DFT results

DFT-PBEsol predicts that SnSi4Ge2C (Cm, no. 8) (ε_biax = -4.5% in the (001) plane) has a theoretical band gap of 0.0 eV.
DFT-HSE06 predicts that TaMo3CN3 (P3m1, no. 156) has a theoretical band gap of 0.0 eV.
DFT-HSE06 gives InGa2Al3As6 (P3m1, no. 156) (ε_biax = +3% in the (0001) plane) a theoretical band gap of 1.0 eV.
B3PW91 predicts that BaTiF6 (R-3m, no. 166) has a theoretical band gap of 6.8 eV.
HISS predicts that Ni4ZnAl3 (P4/mmm) has a theoretical band gap of 0.0 eV.
DFT-HSE06 predicts that YZrLi2 (Fm-3m, no. 225) (with the lattice vectors of YZrZn2) has a theoretical band gap of 0.0 eV.
vdW-DF predicts that WC-type ZrSe has a theoretical band gap of 0.0 eV.
mBJ gives GaAl2Sb3 (C222, no. 21) a theoretical band gap of 1.2 eV.
DFT-PBEsol predicts that Nb2WMo (F-43m) has a theoretical band gap of 0.0 eV.
DFT-HSE06 predicts that VNi2Al3 (P4/mmm, no. 123) has a theoretical band gap of 0.0 eV.
In experiments on Ga0.5In0.5P (alloy, F-43m) at ambient pressure, the band gap is 1.9 eV (298 K, direct, random alloy (disordered Ga/In)). DFT-HSE06 gives InGaP2 (Cmmm) (at 1.5 GPa) a theoretical band gap of 1.8 eV.
DFT (LDA) predicts that Rh5Zn (P4/mmm, no. 123) (+2.4% (001) biaxial strain, out-of-plane dimension fixed) has a theoretical band gap of 0.0 eV.